Calculated properties

According to HSE06, an O vacancy near the interface of m-ZrO2(001) on a-SiO2 (0.8 Å into monoclinic ZrO2 from interface 2, site bonded to 2 Zr) (remark: one site in one model; one charge is only metastable; a lower electronic state wasn't relaxed; this method missed its lab check) has a vertical level above valence band of monoclinic ZrO2 (charge -2 to -1) of 4.85 eV, a relaxation energy after the vertical transition (charge -2 to -1) of 0.73 eV and a mass-weighted displacement ΔQ between the charge states (-1/-2) of 2.5 amu^½ Å.